Simulation summary

r²SCAN+rVV10 predicts that tetragonal zinc tin arsenide (P-4m2, no. 115) (at 600 K) has a phonon frequency below which 50% of the heat is carried for a grain size of 100 nm of 57 1/cm and a phonon frequency below which 90% of the heat is carried for a grain size of 100 nm of 119 1/cm.
DFT (r2SCAN) predicts that Sr3Al2P4 (C2/c) has a frequency of the highest phonon mode of 429 1/cm, a highest LO phonon frequency at Γ of 429 1/cm, a mean vibrational frequency of 212 1/cm, a Debye temperature θ_D from the average phonon frequency of 406 K, a widest phononic band gap of 27 1/cm and a zero-point energy correction of 39.4 meV/atom.